Simulation summary

When LiMg2In3 (Pmma) is calculated with DFT (PBEsol), the formation energy is -0.2 eV/atom. We ran r2SCAN meta-GGA on BaBe2S3 (Cmcm, No. 63) and found that its energy above competing phases is 14 meV/atom. When BaCd2As2 (P-3m1, No. 164) is calculated with r2SCAN meta-GGA, the electron effective mass is 0.14 m_e. When CsBi3S5 (Pnma, No. 62) is calculated with r2SCAN+rVV10, the formation energy is -0.7 eV/atom. We ran r2SCAN meta-GGA on Si10O19 (P1, No. 1) (remark: or more) and found that its electron mass in the heaviest direction is 50 mₑ and its hole mass in the heaviest direction is 50 mₑ. When MnZr6I12 (R-3) is calculated with PBEsol, Reuss's bound at 300 K, the Reuss bulk modulus at 300 K by PBEsol is 14.5 GPa. When RbGa3 (I-4m2, No. 119) is calculated with derived from G₀W₀@r2SCAN (with r2SCAN's spin-orbit coupling added), the calculated mismatch between 0.95 eV and the gap by G0W0 with spin-orbit coupling is 0.41 eV. Measurements on La4Bi3 (I-43d) find a band gap of 0 eV (anti-Th3P4 type, a metal, no gap). When anti-Th3P4-type La4Bi3 is calculated with r2SCAN+rVV10, the calculated band gap is 0.0 eV.